Simulation summary

crystal; space group; system; theory; remark; formation energy [eV per atom]; measured
fluorite-type PtSn2; -; -; WC; -; -0.4; -
In2SeS; R3m; -; PBE+D3(BJ); -; -0.5; -
GaAlO3; R-3; -; SevenNet-l3i5+D3(BJ) (machine-learned potential); -; -2.5; -
HfTiN2; P4/mmm; -; PET-MAD-S 1.6 (machine-learned potential); -; -1.9; -
B20 MnSi; -; -; LDA; doubtful: it includes the strain energy of another functional's geometry; -0.5; formation enthalpy = -0.305 eV/atom (298 K)
3R-NbS2; -; -; SevenNet-0 (machine-learned potential); doubtful: it includes the strain energy of another functional's geometry; -1.0; NbS2 (phase not stated): formation enthalpy = -356 kJ/mol (298.15 K)
SnC3Si8; Cm; -; r²SCAN; doubtful: it includes the strain energy of another functional's geometry; 0.1; -
Co2NiSi6; I4/mmm; -; GGA-PBE; -; -0.4; -
fluorite-type CoSi2; Fm-3m; -; PET-OMat-S (machine-learned potential); -; -0.4; formation enthalpy = -102.9 kJ/mol
TiSnTaS6; R3; -; r²SCAN+D3(BJ); -; -1.1; -
In3Ga3SeS2Te3; -; free-standing 2D crystal; PET-OMAD-S (machine-learned potential); -; -0.3; -
Ga4Te2SeS; Cm; -; MACE-MPA-0+D3(BJ) (machine-learned potential); -; -0.5; -
Sn4Se7S; P1; -; LDA; -; -0.2; -
MgGeN2; P3m1; -; SCAN; doubtful: it includes the strain energy of another functional's geometry; -0.5; -
HfTiS4; P21212; -; LDA; doubtful: it includes the strain energy of another functional's geometry; -1.5; -
Ti4Ni4PtGeSi2; Pm; -; PET-OMat-S (machine-learned potential); -; -0.7; -
NbVO5; Pnma; -; GGA-PBEsol; -; -2.6; -
Fe3Co2Ni; P4/mmm; -; SevenNet-l3i5 (machine-learned potential); -; -0.1; -
ThCr2Si2-type BaPd2As2; I4/mmm; -; GGA-PBEsol; -; -0.8; -
TiNbRu2; P4/mmm; -; GGA-PBEsol; doubtful: it includes the strain energy of another functional's geometry; -0.5; -
tetragonal HfO2; -; -; GGA-PBE; -; -3.6; HfO2 (phase not stated): formation enthalpy = -266 kcal/mol (298 K)
α-BeCl2; Ibam; -; LDA; doubtful: it includes the strain energy of another functional's geometry; -1.6; formation enthalpy = -489.9 kJ/mol (α', 298 K)
In5PAs4; R3m; -; GGA-PBEsol; -; -0.2; -
Mg2TiSiO6; Cm; -; GGA-PBE; -; -2.7; -
MgCdZn2Ge2O8; Imm2; -; RPBE; doubtful: it includes the strain energy of another functional's geometry; -1.5; -
Pb3Sn2Se5; C2/m; -; LDA; doubtful: it includes the strain energy of another functional's geometry; -0.5; -
SrBi2O6; P-31m; -; MACE-MPA-0 (machine-learned potential); -; -1.5; -
Cd3ZnTe2S2; Cmm2; -; PET-MAD-S 1.6+D3(BJ) (machine-learned potential); -; -0.7; -
YScCl6; R3; -; PBE+D3(BJ); -; -2.4; -
SnSSe; P1; -; GGA-PBEsol; -; -0.3; -
IrIn2; Fddd; -; LDA; doubtful: it includes the strain energy of another functional's geometry; -0.2; -
CuZnO2; P3m1; -; LDA; -; -1.1; -